First-principles data

formula & symmetry & method & result \\
\hline
Co6NiRh & Amm2 & DFT (r2SCAN) & plasma energy 6.16 eV; square root of the mean-square Fermi velocity 4.37 ×10⁵ m/s; bulk resistivity × electron mean free path 7.73 ×10⁻¹⁶ Ω m²; smallest principal plasma frequency 6.11 eV; ħω_p (max) 6.22 eV; figure of merit ρλ along the optimal transport axis 6.93 ×10⁻¹⁶ Ω m² \\
As2Ge & Pbam & r2SCAN+rVV10 & enthalpy of formation -0.06 eV per atom \\